Simulation summary

With ωB97X-D3(BJ), we obtain for gaseous TiOI (name: iodooxotitanium) a zero-point vibrational energy of 0.089 eV. With r2SCAN, we obtain for Sb on the Si site at the (112)[1-10] symmetric tilt grain boundary in C11b MoSi2 (most open Si substitutional site, solute coverage 1/0.82 nm⁻²) (remark: not checked against measurements) an E_seg relative to a substitutional site in bulk MoSi2 (negative if bound) of -0.81 eV. With TASK on r2SCAN geometries, we obtain for Si (Fd-3m) with B on 1.56% of the Si sites (7.7×10²⁰ cm⁻³) (periodic array of neutral dopants, at the undoped r2SCAN lattice, no spin-orbit coupling) (remark: not checked against measurements) a M_rms·V_cell for dopant scattering of holes (q = 0.58 Å⁻¹, states 0.29 eV from Ev) of 33 eV Å³. Calculations on TiN (Fm-3m) (tensile axis ∥ [221], all other σij = 0) with RPBE (remark: past the first instability in r2SCAN) yield a true stress σ at a tensile strain of 30% of 51.7 GPa, a true stress σ at a tensile strain of 32.5% of 51.3 GPa and a true stress σ at a tensile strain of 35% of 50.6 GPa. With TASK on r2SCAN geometries, we obtain for bulk InAs (F-43m) in which 3.12% of the indium sites are occupied by silicon (impurity density 5.6×10²⁰ cm⁻³) (periodically arranged neutral impurities, cell dimensions from r2SCAN+rVV10 for the undoped crystal, no spin-orbit interaction) (remark: not checked against measurements) an EF relative to the CB edge (undoped host, rigid bands, equal number of added electrons) of 1.256 eV and a rigid-band density of states at the Fermi level of the undoped host at the same electron concentration of 3.1e+21 per eV per cm³. Calculations on the dissociation of TaNF4* into TaNF3* and F* on N-terminated ε-TaN(10-11) with RPBE//rev-vdW-DF2 yield an activation energy from the adsorbed reactant of 0.26 eV. Calculations on an isolated 1.09 nm thick (110) slab of Ir (Fm-3m) (thickness: 8 atomic layers, top-side adsorbate: ordered N at 9.5 atoms/nm², temperature: 300 K, transport direction: [001]) with PBEsol + non-self-consistent spin-orbit coupling on rescaled r2SCAN geometries (remark: not checked against measurements; for the clean film: a lower magnetic state may have been missed; for the clean film: functionals differ widely on its moments) yield a ballistic conductance ratio G/G_clean (same crystallographic direction) of 0.803. Calculations on the dissociative (e,2e) reaction of gas-phase COBr2 leading to neutral COBr and the Br⁺ ion with B2GP-PLYP-D3(BJ)//ωB97X-D3(BJ) (remark: not checked against measurements) yield a thermochemical threshold at 0 K of 14.00 eV. Calculations on Sr substituting for Hf paired with an O vacancy at the 180° domain wall on (010) in polar orthorhombic (Pca2₁) HfO2 (tetragonal distortion in antiphase across a Pbca-like boundary, polar layers not offset, net charge 0, pair at nonpolar parent coordinates (0, 0, 0) and (0.25, -0.25, 0.25), O site of coordination number 3, 53 Å² of boundary per pair, boundary motion with O traversing the cation plane) with PBEsol on r2SCAN+rVV10 geometries (remark: not checked against measurements) yield an energy barrier for the domain wall to step through the defect in the easier direction of 0.749 eV, an Ea for the wall step through the defect, harder direction of 0.932 eV, an overall migration barrier of the domain wall past the defect in the easier direction of 0.916 eV, a highest overall energy barrier for domain-wall motion past the defect in the harder direction of 1.021 eV and an intrinsic domain-wall motion barrier (no defect) for the same wall area of 0.806 eV. Calculations on gaseous Mo(PhEt)(CO)⁻ (doublet, anion of: carbonyl(ethylbenzene)molybdenum) with ωB97X-D3(BJ) yield a q_Hirshfeld(Mo) of 0.26 e, a Hirshfeld charge on the ethylbenzene ligand of -0.80 e, a sum of Hirshfeld atomic charges over the CO ligand of -0.46 e, a Hirshfeld spin population on the Mo atom of 0.52, a Hirshfeld spin population on the ethylbenzene ligand of 0.06 and a Hirshfeld spin population on the carbonyl ligand of 0.43. With RPBE-D3//r2SCAN+rVV10, we obtain for AlMe2Cl adsorbed on fluorinated β-Ga2O3(010), with 2.9 terminal F and 8.7 bridging F per nm² (coverage 0.73 per nm², reacted: split into AlCH3 (on F and O), CH3 (on Ga) and Cl (on Ga), 1 Al-C and 1 Al-Cl bonds opened) (remark: not checked against measurements; counts from the monomer, though the vapour can be largely dimers; the surface is metastable, as it has a lower form; other products may be lower) an adsorption energy of the reacted state relative to the gas-phase molecule (negative if exothermic) of -2.74 eV. Calculations on gaseous CHClBr2⁻ (doublet, in loosely held pieces, anion of: dibromochloromethane) with ωB97X-D3(BJ) yield a Hirshfeld spin population on the H atom of 0.04, a Hirshfeld spin population on the Cl atom of 0.15, a lowest Hirshfeld atomic spin density among the Br atoms of 0.00 and a highest Hirshfeld-partitioned spin population at a single Br center of 0.14. Calculations on a C atom (in C4H10AlO; bonded to 3 H and Al) of reacted AlMe2(OiPr) (split into C4H10AlO (on O) and CH3 (on Si)) on amorphous SiO2 with a surface OH density of 4.1 nm⁻² (adsorption density 0.69 nm⁻²) with PBEsol ΔSCF on r2SCAN+rVV10 geometries (remark: its lab check passed, but had no case like this; one small patch, and a learned potential made the glass; the surface is metastable, as it has a lower form; other products may be lower) yield a C 1s BE (vs. E_vac of the adsorbate-free surface, one-point calibration to experiment) of 289.69 eV. Calculations on NF3 adsorbed on Ru(0001), with a quarter layer of O in hcp hollows (2×2) (coverage 0.99 per nm², intact) with r2SCAN+rVV10 (remark: at best metastable, as a reacted form is lower in r2SCAN+rVV10) yield a Bader charge on the adsorbate (net, positive for electron loss) of -0.08 e and a ΔΦ of -0.24 eV. With r2SCAN + T-matrix and Boltzmann transport, we obtain for a nickel atom occupying a silicon lattice site in 3C-SiC (F-43m) (charge state -1, 3 unpaired electrons, free-carrier scattering neglected, defect concentration 1 × 10²⁰ cm⁻³) (remark: this method missed its lab check on dopants that give free carriers; the defect's scattering is probably a little low; leaves out scattering by the defect's spin or reorientation; may not be converged in the phonon mesh) a κ_lat at 300 K with the defect modeled as a pure force-constant perturbation of 353 W/(m K). Calculations on Ta2Si (I4/mcm) (r2SCAN-relaxed structure) with r2SCAN + Boltzmann transport with a constant relaxation time (remark: this method missed its lab check on Hall coefficients for a constant mean free path) yield an ordinary Hall coefficient R0 at 295 K in a weak field parallel to a (negative for electron-like carriers) of -3.17 ×10⁻¹⁰ m³/C, a weak-field ordinary Hall constant at 295 K for a c-axis field (positive if hole-like) of -9.68 ×10⁻¹⁰ m³/C and a 295 K ordinary Hall coeff. (low field, avg. over directions, − for electrons, + for holes) of -5.34 ×10⁻¹⁰ m³/C.